{"formula": "SiH2 adsorbed on the Ru/Si-terminated (110) facet of RuSi with CsCl-type structure at an Si precoverage of 14.4 per nm²", "case": "0.97 nm² cell", "xc": "rev-vdW-DF2", "remark": "the surface itself rearranges", "q_ads (Bader) [e]": 0.09, "ΔΦ_ads [eV]": -0.05, "largest harmonic frequency of the adsorbed species [cm-1]": 2138}
{"formula": "ordered Hf0.5Zr0.5O2", "sg": "Pc, no. 7", "case": "substitutional Si on the Hf site paired with an O monovacancy, polar orthorhombic phase, Hf and Zr in alternate (001) planes, charge -2, at a 3-fold site of O, C1 symmetry", "xc": "PBEsol at r²SCAN's lattice", "average Si–O bond length over 2 bonds to the defect Si [Å]": 1.747}
{"formula": "rhombohedral perovskite lanthanum aluminum oxide", "case": "substitutional Ti on the Al site, in its lowest form at each charge", "xc": "HSE06", "remark": "rough, as the host's stress is far from linear; the supercell may bias an open shell's anisotropy; not checked against measurements", "rate of change of formation energy with (001) in-plane biaxial tensile strain at charge 0 [meV/%]": -213, "dE_f/dε for uniaxial stress ∥ [100] (ε > 0 in tension, q = 0, min. over orientations) [meV/%]": -51, "maximum ∂E_form/∂ε over orientations, uniaxial tension along [100] with lateral relaxation, charge state 0 [meV/%]": -44}
{"formula": "single O vacancy near where Al2O3 meets the Ga-terminated (001) face of GaAs", "case": "0.1 Å into the amorphous Al2O3 from interface 2, the lower cation-terminated (001) face of GaAs against Al2O3, at a site bonded to 1 Al + 2 Ga", "xc": "HSE06", "remark": "one site in one model", "net spin magnetic moment in charge state -1 [Bohr magnetons]": 1, "smallest Al-Ga spacing across the vacancy for defect charge -1 [Å]": 2.48, "Hirshfeld spin population of the most spin-polarized atom, Ga, charge state -1 [Bohr magnetons]": 0.32}